- cristobalite-type boron arsenate: r2SCAN meta-GGA density-of-states mass of the electrons 0.66 mₑ, electron mass in the lightest direction 0.62 mₑ, electron mass in the heaviest direction 0.71 mₑ, electrons' distance to the next band at their edge 3.04 eV, density-of-states mass of the holes 8.86 mₑ, hole mass in the lightest direction 2.53 mₑ
- BaBiTe₃ (P4/nmm): r2SCAN+rVV10 volume 35.9 Å³/atom
- Cs₂LaF₅ (I4̄m2): r2SCAN meta-GGA net moment 0.00 μB/atom
- PbSb₂Te₄ (P3̄m1): r2SCAN+rVV10 (remark: without LO-TO splitting) top optical phonon 170 cm-1
- rutile ruthenia: linear response in PBEsol electron-phonon coupling λ 0.93
- LiHgCO₃ (P1̄): r2SCAN, on the structure from HSE06, of the electrons alone, at long wavelengths refractive index in r2SCAN 1.810, birefringence in r2SCAN 0.271
- CaPdSb (Pnma), anion: Sb: r2SCAN meta-GGA energy of hydrolysis to SbH3 -0.65 eV per H₂O
- cesium stannate (Cmcm): r2SCAN meta-GGA static permittivity 13.8
- tripotassium hexafluoroaluminate (P2₁/c), spin-unpolarized: r2SCAN+rVV10 calculated band gap 7.64 eV
- Na₂CuSbCl₆ (R3): r2SCAN meta-GGA electronic permittivity 3.52
- Ba4CdZnAs4 (I222): r2SCAN+rVV10 net moment 0.00 μB/atom
- Mn₂Pt₂Si (I4/mmm): r2SCAN meta-GGA net moment 0.00 μB/atom